Calculated properties

The band of the torsion of CH3 bonded to N (mixed with the skeletal bend at Hf bonded to three N and two O; rock of CH3 bonded to N; 2 modes per cell) at the reacting site after the step B-O-H* + Hf(NMe2)4 → B-O-Hf(NMe2)3* + HNMe2 (earlier: BCl3 binds at O-H and loses Cl as HCl, then H2O replaces the grafted group's Cl with OH, releasing HCl (twice)) on α-cristobalite SiO2(101) with 4.9 single silanols per nm² (1.6 nm² cell) was studied in rev-vdW-DF2 (remark: such values missed their lab check in r2SCAN+rVV10; the product may have lower forms; less sure, as it couples to atoms that were held), where its harmonic wavenumber (intensity-weighted mean) equals 320 cm-1.